We ran r²SCAN on Ga on Al's site near the interface of amorphous Al2O3 on amorphous InGa3Zn2O8 (2.0 Å into the amorphous Al2O3 from interface 2, at a site bonded to 4 O) (remark: one site in one model; shallow levels aren't counted) and found that its stable charge with the Fermi level at the VBM of amorphous InGa3Zn2O8 is 1 e and its stable charge with the Fermi level at the CBM of amorphous InGa3Zn2O8 is 0.00 e.
When Ca on Al's site next to a vacancy of Al in wurtzite AlN (P63mc) (net spin 2 μB at charge +2 and 1 μB at charge +1) is calculated with HSE (remark: the same atoms are lower as another defect; such values missed their lab check), the relaxation energy (charge +2, from the geometry of charge +1) is 0.78 eV, the Huang Rhys factor (charge +2, from the geometry of charge +1) is 13, the effective phonon energy (charge +2, along the +2/+1 configuration coordinate) is 51 meV, the relaxation energy (charge +1, from the geometry of charge +2) is 0.69 eV, the Huang Rhys factor (charge +1, from the geometry of charge +2) is 12 and the effective phonon energy (charge +1, along the +2/+1 configuration coordinate) is 50 meV.
We ran r²SCAN on an In atom (bonded to 5 O; 3.90 Å from the defect) at an O vacancy holding one H (charge +1; as H on metal; the missing O was bonded to 2 In and 2 Zn; nearest metals Zn at 1.9 Å, In at 2.2 Å, In at 2.3 Å, Zn at 2.7 Å and In at 3.8 Å) in amorphous indium zinc oxide with an atomic In:Zn ratio of 5:1 (remark: such values missed their lab check, which had only other elements; a learned potential made the glass) and found that its quadrupole coupling C_Q of ¹¹⁵In is 248 MHz and its field-gradient asymmetry η is 0.28.
We ran r²SCAN on a Si vacancy with added H near the interface of pseudomorphic Si0.5Ge0.5 on Si(001) (3.4 Å into the Si from interface 1) (remark: one site in one model; one charge is only metastable; the same calculation in HSE06 missed its lab check) and found that its transition level above valence band of Si0.5Ge0.5 (+1/0) is -0.34 eV and its transition level above valence band of Si0.5Ge0.5 (-1/-2) is 0.48 eV.
We ran r²SCAN+rVV10 on a polar o-phase (Pca21) ZrO2 (001) film with 6 layers of metal ions and vacuum on both sides (polar axis c, at -1.5% biaxial strain, with 1 × (OH⁻ added on the positive face and H⁺ added on the negative face) per 26 Å² cell) (remark: not checked against measurements; rough, as the bare film leaves this phase) and found that its energy change from the bare film (per pair of charges put on the faces, taking up H2O, negative if favorable) is -0.795 eV.
We ran r²SCAN on interstitial iron in wurtzite ZnO (No. 186) (charge +3, 5 unpaired electrons) and found that its on-site force constant of Fe (softest direction) is 13.1 eV/Å², its on-site force constant of Fe (intermediate direction) is 17.7 eV/Å² and its on-site force constant of Fe (stiffest direction) is 29.0 eV/Å².
When diffusion of the W_Co-V_Co complex in hcp Co (No. 194) (path: the lowest for long-range travel) is calculated with RPBE, the migration barrier is 0.81 eV.
We ran HISS on the N_O defect near the interface of SiO2 with the polar faces of Al0.25Ga0.75N (2.1 Å into the amorphous SiO2 from interface 2, the N face, (000-1), of Al0.25Ga0.75N against SiO2, at a site bonded to 1 Ga + 1 Si) (remark: one site in one model; the same calculation in HSE06 missed its lab check) and found that its transition level above valence band of Al0.25Ga0.75N (+2/+1) is 1.19 eV, its transition level above valence band of Al0.25Ga0.75N (+1/0) is 1.83 eV and its transition level above valence band of Al0.25Ga0.75N (0/-1) is 2.53 eV.
We ran DFT-LDA on tetragonal (P42/nmc) HfO2 with Ca on 3.12% of the cation sites and W on 3.12% of the cation sites (stress-free, one quasi-random Hf30CaWO64 cell) (remark: not checked against measurements; the tetragonal cell is distorted, and is tetragonal only on average) and found that its mean optical permittivity is 5.24.
When the gas-phase dissociative ionization e⁻ + Sn(NMe2)2 → Sn(NMe2) + NMe2⁺ (rearranged) + 2 e⁻ is calculated with ωB97M-V//ωB97X-D3(BJ) (remark: not checked against measurements), the thermochemical threshold energy at 0 K is 8.27 eV.
When In on Zn's site in ZnTe (F-43m) (charge +1, no free-carrier scattering, 1e20 defects/cm³) is calculated with HSE06 (partly with r²SCAN force constants) + T-matrix and Boltzmann transport (remark: the same calculation in r2SCAN missed its lab check on dopants that give free carriers; the defect's scattering is probably a little low; the change in the bonds probably reaches beyond the atoms calculated), the mean phonon-defect scattering rate from the force-constant change alone (0.5 THz) is 0.014 ns⁻¹, the mean phonon-defect scattering rate from the force-constant change alone (1 THz) is 0.34 ns⁻¹, the mean phonon-defect scattering rate from the force-constant change alone (1.5 THz) is 5.6 ns⁻¹ and the mean phonon-defect scattering rate from the force-constant change alone (2 THz) is 7.1 ns⁻¹.
When sulfur substituting for oxygen adjacent to interstitial copper in monoclinic HfO2 (No. 14) (in its lowest form at each charge) is calculated with DD-r²SCAN (remark: the supercell may bias an open shell's anisotropy; not checked against measurements), the slope of the formation energy with tensile biaxial strain in the (001) plane (charge +2, Fermi level at the valence band top) is -350 meV/% and the slope of the formation energy with tensile strain under uniaxial stress along [100] (charge +2, Fermi level at the valence band top) is -33 meV/%.
When the gas-phase dissociative ionization e⁻ + Sc(NEtMe)2(OH) → Sc(NEtMe)(OH)⁺ + NEtMe + 2 e⁻ is calculated with r²SCAN-D4//ωB97X-D3(BJ) (remark: not checked against measurements), the thermochemical threshold energy at 0 K is 8.69 eV.
When a Zn atom (bonded to 4 O at 1.93 to 2.02 Å) in amorphous Ga-Zn oxide (Ga:Zn = 1:5) (defect-free, quenched sample 6) is calculated with r²SCAN with semicore states (remark: such values missed their lab check; a learned potential made the glass), the quadrupole coupling C_Q of ⁶⁷Zn is 30.8 MHz.
When an ordered monolayer of the phosphonic acid C4H11O3P (R-PO(OH)2 → RPO3* + H2, R = butyl) on bare Al(111) substrate (3.63 molecules per nm², 1 per cell) is calculated with rev-vdW-DF2, the number of gauche bonds in the tails is 0 per cell, the mean number of bonds to the surface is 3 per molecule and the mean bond length from the molecule's O to the surface's Al is 1.85 Å.
We ran optB88-vdW//rev-vdW-DF2 on the dissociation step *CH3C(O)2CHC(C)O → *CH3C(O)O + *CHC(C)O on the (100) facet of Ir (remark: the same calculation in rev-vdW-DF2 missed its lab check) and found that its activation barrier from the adsorbed reactant is 0.81 eV.
When the reaction Rh(MeCp)(chd)* → Rh(cyclo[C(CH2)CHCHCHCH])(chd)* + H* on Rh(111) precovered with 7.6 CO per nm² (1.57 nm² cell, chd: 1,3-cyclohexadiene) is calculated with harmonic transition-state theory on r²SCAN+rVV10//rev-vdW-DF2 (remark: the same calculation in rev-vdW-DF2 missed its lab check on clean surfaces' barriers; any barrier to entering the layer is left out; the slab's lower magnetic state isn't used; may be too fast, as any rise to the separated fragments isn't counted), the log10 of the reaction probability per collision from the gas (300 °C, if the layer doesn't block it) is 0.0.
When an O atom (bonded to 3 Ga; 2.68 Å from the defect) at an O vacancy (charge 0; the missing O was bonded to 1 In and 2 Ga; nearest metals In at 1.6 Å, Ga at 1.7 Å, Ga at 2.4 Å, Ga at 3.2 Å and Ga at 3.7 Å) in amorphous indium gallium oxide with an atomic In:Ga ratio of 1:2 is calculated with LAK on r²SCAN geometries (remark: such values missed their lab check; a learned potential made the glass), the quadrupole coupling C_Q of ¹⁷O is 4.07 MHz.
We ran TASK on a near-interface V_O–N defect in the a-Al2O3/β-Ga2O3(-201) stack (0.7 Å into the amorphous Al2O3 from interface 2) (remark: one site in one model; the same calculation in HSE06 missed its lab check) and found that its transition level above valence band of β-Ga2O3 (0/-1) is 1.71 eV.
We ran r²SCAN on selenium substituting for sulfur adjacent to interstitial hydrogen in 2H-MoS2 (2H polytype, at the measured lattice, charge -1, atom: Se with 3 Mo at 2.52 to 2.53 Å and 7 S at 3.18 to 3.24 Å, part of the defect) and found that its Bader charge of Se (ground state) is -0.41 e.
When a Ga atom (bonded to 4 O; 3.99 Å from the defect) at an O vacancy (charge 0; the missing O was bonded to 3 Ga; nearest metals Ga at 1.5 Å, Ga at 1.8 Å, Ga at 2.4 Å, Ga at 2.9 Å and In at 3.6 Å) in amorphous indium gallium oxide with an atomic In:Ga ratio of 1:5 is calculated with r²SCAN (remark: such values missed their lab check; a learned potential made the glass), the quadrupole coupling C_Q of ⁷¹Ga is 11.9 MHz and the field-gradient asymmetry η is 0.56.
We ran r²SCAN on HSE06 geometries on La on Hf's site next to W on Hf's site in HfZrO4 (Pc) (polar orthorhombic phase, Hf and Zr in alternate (001) planes, charge -2, spin 3/2, about C1 symmetry, nucleus: Zr with 7 O at 2.05 to 2.31 Å, 3.46 Å from the atom with the most spin) (remark: hardly checked against measurements for such a metal; the isotropic part lacks core polarization; in a test radical the isotropic part was over 25% off the all-electron value) and found that its axial ⁹¹Zr hyperfine coupling b (A∥ = a + 2b) is -0.40 MHz.
We ran RPBE//rev-vdW-DF2 on the reaction Al(C2H5)2(dmap)* → Al(C2H5)2* + dmap* on Al-terminated θ-CuAl2(001) (dmap: 1-dimethylamino-2-propoxide) (remark: no saddle, and the path may rise further) and found that its energy of the proposed path's top above the adsorbed reactant is 0.46 eV and its energy of the proposed path's top relative to the gas-phase reactant is 0.32 eV.
We ran r²SCAN+rVV10//rev-vdW-DF2 on AlH(CH3)2* → AlH(CH3)* + CH3* on acac-precovered (2.5 nm⁻²) Al/Sc-terminated Al3Sc(111) (2.03 nm² cell, acac: acetylacetonate) (remark: this method puts whole depositions too far uphill) and found that its reaction energy (each species adsorbed separately) is -0.67 eV.